{"formula": "the gas-phase ligand exchange ZrH3Cl + SiH4 → ZrH4 + SiH3Cl", "xc": "ωB97X-D3(BJ)", "entropy change of the reaction at 298 K and 1 bar [J/(mol K)]": -1.3, "ΔZPE_rxn [kJ/mol]": -3.2}
{"formula": "the gas-phase abstraction AlCl3 + GeH3 → AlCl2 + GeH3Cl", "xc": "ωB97X-D3(BJ)", "entropy change of the reaction at 298 K and 1 bar [J/(mol K)]": 10.5, "ΔZPE_rxn [kJ/mol]": 6.2}
{"formula": "vapor-phase ligand metathesis of HfI4 with Al(C2H5)3 giving Hf(C2H5)I3 and Al(C2H5)2I", "xc": "ωB97X-D3(BJ)", "entropy change of the reaction at 298 K and 1 bar [J/(mol K)]": 23.5, "ΔZPE_rxn [kJ/mol]": -0.3}
{"formula": "vapor-phase protolysis WOCl4 + CH3CH(CH3)OH -> WO(CH3CH(CH3)O)Cl3 + HCl", "xc": "ωB97X-D3(BJ)", "entropy change of the reaction at 298 K and 1 bar [J/(mol K)]": -25.5, "ΔZPE_rxn [kJ/mol]": -9.9}
{"formula": "the gas-phase protolysis Cu(iPr-amd) + CH3OH → Cu(CH3O) + HiPr-amd", "case": "HiPr-amd: N,N'-diisopropylacetamidine, iPr-amd: N,N'-diisopropylacetamidinate", "xc": "ωB97X-D3(BJ)", "entropy change of the reaction at 298 K and 1 bar [J/(mol K)]": 19.7}
{"formula": "the gas-phase oxidative addition Ru(cymene) + HBr → RuH(cymene)Br", "case": "cymene: p-cymene", "xc": "ωB97X-D3(BJ) (ωB97X-V for some structures)", "entropy change of the reaction at 298 K and 1 bar [J/(mol K)]": -161.0, "ΔZPE_rxn [kJ/mol]": 14.5}
{"formula": "gas-phase abstraction Sc(N(CH3)2)3 + H → Sc(CH3NCH2)(N(CH3)2)2 + H2", "xc": "ωB97X-D3(BJ)", "entropy change of the reaction at 298 K and 1 bar [J/(mol K)]": 30.1, "ΔZPE_rxn [kJ/mol]": -7.7}
{"formula": "the gas-phase protolysis Ga(C2H5)(NH2)2 + NH3 → Ga(NH2)3 + C2H6", "xc": "ωB97X-D3(BJ)", "entropy change of the reaction at 298 K and 1 bar [J/(mol K)]": 3.0, "ΔZPE_rxn [kJ/mol]": 1.7}
{"formula": "gas-phase protolysis MnCp2 + HCl → MnCpCl + CpH", "xc": "ωB97X-D3(BJ)", "remark": "a ground state's spin is unsure", "entropy change of the reaction at 298 K and 1 bar [J/(mol K)]": 17.0, "ΔZPE_rxn [kJ/mol]": 12.4}
{"formula": "the gas-phase protolysis SiF4 + CH3C(O)OH → SiF3OC(CH3)(O) + HF", "xc": "ωB97X-D3(BJ)", "entropy change of the reaction at 298 K and 1 bar [J/(mol K)]": -9.1, "ΔZPE_rxn [kJ/mol]": -8.3}
{"formula": "the gas-phase oxidative addition RhCp(CO) + H2S → RhHCp(SH)(CO)", "xc": "ωB97X-D3(BJ)", "entropy change of the reaction at 298 K and 1 bar [J/(mol K)]": -156.8, "ΔZPE_rxn [kJ/mol]": 12.4}
{"formula": "gas-phase ligand transfer Cu(acac)2 + BCl3 -> Cu(acac)Cl + BCl2OC(CH3)(CHC(CH3)(O))", "case": "acac: acetylacetonate", "xc": "ωB97X-D3(BJ)", "entropy change of the reaction at 298 K and 1 bar [J/(mol K)]": 15.4, "ΔZPE_rxn [kJ/mol]": 4.2}
{"formula": "vapor-phase ligand metathesis of Sc(CH3)2Br with Al(CH3)3 giving Sc(CH3)3 and Al(CH3)2Br", "xc": "ωB97X-D3(BJ)", "entropy change of the reaction at 298 K and 1 bar [J/(mol K)]": 13.8, "ΔZPE_rxn [kJ/mol]": -4.1}
{"formula": "vapor-phase ligand metathesis of Ti(CH3)Cl3 with Al(C2H5)3 giving Ti(C2H5)Cl3 and Al(C2H5)2(CH3)", "xc": "ωB97X-D3(BJ)", "entropy change of the reaction at 298 K and 1 bar [J/(mol K)]": 20.4, "ΔZPE_rxn [kJ/mol]": -0.3}
{"formula": "gas-phase ligand exchange Nb((CH3)3CN)(N(CH3)2)3 + AlH(CH3)2 → NbH((CH3)3CN)(N(CH3)2)2 + Al(N(CH3)2)(CH3)2", "xc": "ωB97X-D3(BJ)", "entropy change of the reaction at 298 K and 1 bar [J/(mol K)]": 16.5, "ΔZPE_rxn [kJ/mol]": 3.3}
{"formula": "the gas-phase oxidative addition Rh(hfac)(CO)2 + SiH2Cl2 → Rh(SiH2Cl)(hfac)Cl(CO)2", "case": "hfac: hexafluoroacetylacetonate", "xc": "ωB97X-D3(BJ)", "remark": "a species has a lower, rearranged form", "entropy change of the reaction at 298 K and 1 bar [J/(mol K)]": -172.3, "ΔZPE_rxn [kJ/mol]": 2.6}
{"formula": "gas-phase ligand exchange Ti(CH3)Cl3 + Al(N(CH3)2)3 → Ti(N(CH3)2)Cl3 + Al(N(CH3)2)2(CH3)", "xc": "ωB97X-D3(BJ)", "entropy change of the reaction at 298 K and 1 bar [J/(mol K)]": 24.7, "ΔZPE_rxn [kJ/mol]": 1.5}
{"formula": "CrO2Cl2 + NH3 → Cr(NH2O)(OH)Cl2 (addition, gas phase)", "xc": "ωB97X-D3(BJ)", "entropy change of the reaction at 298 K and 1 bar [J/(mol K)]": -129.1, "ΔZPE_rxn [kJ/mol]": 11.5}
{"formula": "formation of RuH(CH2CHCHCH2)(GeH3)(CO)2 from Ru(CH2CHCHCH2)(CO)2 and GeH4 by gas-phase oxidative addition", "xc": "ωB97X-D3(BJ)", "remark": "a species has a lower, rearranged form", "entropy change of the reaction at 298 K and 1 bar [J/(mol K)]": -155.2, "ΔZPE_rxn [kJ/mol]": 9.1}
{"formula": "protonolysis reaction Nb(NH2)F4(g) + NH3(g) → Nb(NH2)2F3(g) + HF(g)", "xc": "ωB97X-D3(BJ)", "entropy change of the reaction at 298 K and 1 bar [J/(mol K)]": -4.5, "ΔZPE_rxn [kJ/mol]": -6.3}
{"formula": "gas-phase ligand exchange Ni(CH2CHCH2)Cp + Al(C2H5)3 → Ni(C2H5)Cp + Al(CH2CHCH2)(C2H5)2", "xc": "ωB97X-D3(BJ)", "entropy change of the reaction at 298 K and 1 bar [J/(mol K)]": -0.1, "ΔZPE_rxn [kJ/mol]": -1.2}
{"formula": "gas-phase protolysis Pt(CH3)3Cp + HBr → Pt(CH3)3Br + CpH", "xc": "ωB97X-D3(BJ)", "entropy change of the reaction at 298 K and 1 bar [J/(mol K)]": 37.0, "ΔZPE_rxn [kJ/mol]": 8.0}
{"formula": "formation of NiHF(CO)3 from Ni(CO)3 and HF by gas-phase oxidative addition", "xc": "ωB97X-D3(BJ)", "remark": "the path may end in a higher isomer of the product", "entropy change of the reaction at 298 K and 1 bar [J/(mol K)]": -127.7, "ΔZPE_rxn [kJ/mol]": 1.1}
{"formula": "vapor-phase ligand metathesis of MoI4 with BCl3 giving MoClI3 and BCl2I", "xc": "ωB97X-D3(BJ)", "entropy change of the reaction at 298 K and 1 bar [J/(mol K)]": 27.7, "ΔZPE_rxn [kJ/mol]": -0.9}
{"formula": "gas-phase reaction Rh(hfac)(CO)2 + CH3OH → RhH(CH3O)(hfac)(CO)2", "case": "hfac: hexafluoroacetylacetonate", "xc": "ωB97X-D3(BJ)", "remark": "a species has a lower, rearranged form", "entropy change of the reaction at 298 K and 1 bar [J/(mol K)]": -165.8, "ΔZPE_rxn [kJ/mol]": -0.8}
{"formula": "formation of Pt(CH2CHCH2)2(C2H5)I from Pt(CH2CHCH2)2 and CH3CH2I by gas-phase oxidative addition", "xc": "ωB97X-D3(BJ)", "entropy change of the reaction at 298 K and 1 bar [J/(mol K)]": -178.7, "ΔZPE_rxn [kJ/mol]": 8.7}
{"formula": "gas-phase oxidative addition Ru(cymene) + CH4 → RuH(cymene)(CH3)", "case": "cymene: p-cymene", "xc": "ωB97X-D3(BJ) (ωB97X-V for some structures)", "entropy change of the reaction at 298 K and 1 bar [J/(mol K)]": -156.3, "ΔZPE_rxn [kJ/mol]": 3.0}
{"formula": "protonolysis reaction RuF5(g) + HBr(g) → RuBrF4(g) + HF(g)", "xc": "ωB97X-D3(BJ)", "entropy change of the reaction at 298 K and 1 bar [J/(mol K)]": -4.9, "ΔZPE_rxn [kJ/mol]": 4.7}
{"formula": "protonolysis reaction Mo(OH)3Cl(g) + H2O(g) → Mo(OH)4(g) + HCl(g)", "xc": "ωB97X-D3(BJ)", "entropy change of the reaction at 298 K and 1 bar [J/(mol K)]": 12.6, "ΔZPE_rxn [kJ/mol]": -8.3}
{"formula": "the gas-phase addition VOCl3 + HI → V(OH)Cl3I", "xc": "ωB97X-D3(BJ)", "entropy change of the reaction at 298 K and 1 bar [J/(mol K)]": -141.0, "ΔZPE_rxn [kJ/mol]": 14.2}
{"formula": "gas-phase oxidative addition Ir(EtCp) + GeH4 → IrH(EtCp)(GeH3)", "xc": "ωB97X-D3(BJ)", "entropy change of the reaction at 298 K and 1 bar [J/(mol K)]": -162.6, "ΔZPE_rxn [kJ/mol]": 8.7}
{"formula": "the gas-phase oxidative addition Ir(Me-amd)(CO)2 + H2O → IrH(Me-amd)(OH)(CO)2", "case": "Me-amd: N,N'-dimethylacetamidinate", "xc": "ωB97X-D3(BJ)", "entropy change of the reaction at 298 K and 1 bar [J/(mol K)]": -161.2, "ΔZPE_rxn [kJ/mol]": 6.1}